Calculated properties

reaction Ir(CH$_2$CHCH$_2$)$_2$* + O* → Ir(CH$_2$CHCH$_2$)* + CH$_2$CH(CH$_2$)O* on the Ir(100) surface by harmonic transition-state theory on r²SCAN+rVV10//rev-vdW-DF2 (remark: the same calculation in rev-vdW-DF2 missed its lab check on barriers; only an estimate, as no saddle converged) → log10 of the forward rate constant in s⁻¹ (200 °C, per site at unit coverages) -18.8, log10 of the forward rate constant in s⁻¹ (300 °C, per site at unit coverages) -13.0, log10 of the forward rate constant in s⁻¹ (400 °C, per site at unit coverages) -8.9, log10 of the backward rate constant in s⁻¹ (300 °C, per site at unit coverages) -11.7
the reaction SiCl4* → SiCl3* + Cl* on Si-terminated tetragonal MoSi2(112) precovered with 16.9 Si per nm², 1.24 nm² cell by harmonic transition-state theory on rev-vdW-DF2 (remark: this method missed its lab check on clean surfaces' barriers; the surface itself rearranges; the layer rearranges into a lower form than its reference; the layer has a lower arrangement that the search missed; counts from the reactant's rearranged layer; DFT didn't follow the whole path; may be too fast, as any rise to the separated fragments isn't counted) → log10 of the forward rate constant in s⁻¹ (200 °C) 8.1, log10 of the forward rate constant in s⁻¹ (300 °C) 8.8, log10 of the forward rate constant in s⁻¹ (400 °C) 9.3
SiH(CH$_3$)$_3$(a) → SiH(CH$_3$)$_2$(a) + CH$_3$(a) on oxygen-precovered molybdenum (110) at 10.7 O nm⁻², lateral cell area: 1.12 nm² by harmonic transition-state theory on optB88-vdW//rev-vdW-DF2 (remark: the same calculation in rev-vdW-DF2 missed its lab check on clean surfaces' barriers; the layer has a lower arrangement that the search missed; a lower path, on which other bonds change too, may exist; may be too fast, as any rise to the separated fragments isn't counted; further bonds break past the saddle) → log10 of the forward rate constant in s⁻¹ (200 °C) -8.6, log10 of the forward rate constant in s⁻¹ (300 °C) -5.1, log10 of the forward rate constant in s⁻¹ (400 °C) -2.6, log10 of the reaction probability per collision from the gas (300 °C, if the layer doesn't block it) -10.6
reaction Ru(EtCp)(dmpd)* → Ru(EtCp)* + dmpd* on Ru(10-15) precovered with 5.9 O per nm², 1.69 nm² cell, dmpd: 2,4-dimethylpentadienyl by harmonic transition-state theory on RPBE//rev-vdW-DF2 (remark: the layer rearranges into a higher form than its reference, and a lower one may exist; the barrier may be far too high, as the path may not begin at the reactant's lowest pose; the search may have missed a lower arrangement of the layer; may be too fast, as any rise to the separated fragments isn't counted) → log10 of the forward rate constant in s⁻¹ (200 °C) 4.2, log10 of the forward rate constant in s⁻¹ (300 °C) 5.8, log10 of the forward rate constant in s⁻¹ (400 °C) 6.9
HCHO* → CH$_2$* + O* step on the (001) face of Al/Cu-terminated η2-CuAl, indexed with b < c < a by harmonic transition-state theory on optB88-vdW//rev-vdW-DF2 (remark: the same calculation in rev-vdW-DF2 missed its lab check on barriers) → log10 of the forward rate constant in s⁻¹ (200 °C) 4.8, log10 of the forward rate constant in s⁻¹ (300 °C) 6.3, log10 of the forward rate constant in s⁻¹ (400 °C) 7.3, log10 of the backward rate constant in s⁻¹ (300 °C, per site at unit coverages) -2.1, log10 of the reaction probability per collision from the gas (300 °C) 0.0
H$_2$O* → OH* + H* on Rh(111) precovered with 3.0 PF$_3$/nm², lateral cell area: 1.01 nm² by harmonic transition-state theory on rev-vdW-DF2 (remark: this method missed its lab check on clean surfaces' barriers) → log10 of the forward rate constant in s⁻¹ (200 °C) 3.7, log10 of the forward rate constant in s⁻¹ (300 °C) 5.2, log10 of the forward rate constant in s⁻¹ (400 °C) 6.3, log10 of the backward rate constant in s⁻¹ (300 °C, per site at unit coverages) 5.4, log10 of the reaction probability per collision from the gas (300 °C, if the layer doesn't block it) -5.4
the reaction Ti(cyclo[CCHCHCHCHCH])(C6H6)* → Ti(C6H6)* + cyclo[CCHCHCHCHCH]* on Si/Ti-terminated C54-TiSi2(131) (axes a < b < c) by harmonic transition-state theory on rev-vdW-DF2 (remark: this method missed its lab check on barriers) → log10 of the forward rate constant in s⁻¹ (200 °C) 4.7, log10 of the forward rate constant in s⁻¹ (300 °C) 6.1, log10 of the forward rate constant in s⁻¹ (400 °C) 7.1, log10 of the backward rate constant in s⁻¹ (300 °C, per site at unit coverages) 4.1
dissociation of adsorbed SiH$_2$Cl$_2$ into adsorbed SiH$_2$Cl and adsorbed Cl on the Si-terminated (011) surface of PtSi (b < a < c setting) precovered with 5.1 F per nm², lateral cell area: 1.58 nm² by harmonic transition-state theory on r²SCAN+rVV10//rev-vdW-DF2 (remark: the same calculation in rev-vdW-DF2 missed its lab check on clean surfaces' barriers) → log10 of the forward rate constant in s⁻¹ (200 °C) -7.6, log10 of the forward rate constant in s⁻¹ (300 °C) -4.3, log10 of the forward rate constant in s⁻¹ (400 °C) -1.9, log10 of the reaction probability per collision from the gas (300 °C, if the layer doesn't block it) -16.8
reaction HfCpCl2* → HfCl2* + (Cp)* on Hf/N-terminated HfN(100) by harmonic transition-state theory on optB88-vdW//rev-vdW-DF2 (remark: the same calculation in rev-vdW-DF2 missed its lab check on barriers; a much lower path may exist; DFT didn't follow the whole path) → log10 of the forward rate constant in s⁻¹ (200 °C) -0.2, log10 of the forward rate constant in s⁻¹ (300 °C) 2.1, log10 of the forward rate constant in s⁻¹ (400 °C) 3.6, log10 of the backward rate constant in s⁻¹ (300 °C, per site at unit coverages) 3.5
reaction Ni(CH2CHCH)* → Ni* + CH2CHCH* on Ni/Si-terminated NiSi(010) (axes b < a < c) by harmonic transition-state theory on optB88-vdW//rev-vdW-DF2 (remark: the same calculation in rev-vdW-DF2 missed its lab check on barriers) → log10 of the forward rate constant in s⁻¹ (200 °C) 4.8, log10 of the forward rate constant in s⁻¹ (300 °C) 6.2, log10 of the forward rate constant in s⁻¹ (400 °C) 7.2, log10 of the backward rate constant in s⁻¹ (300 °C, per site at unit coverages) 5.7